r2SCAN run on MnCr₂VTe₄ (P1̄) finished: computed smallest direct gap = 0.33 eV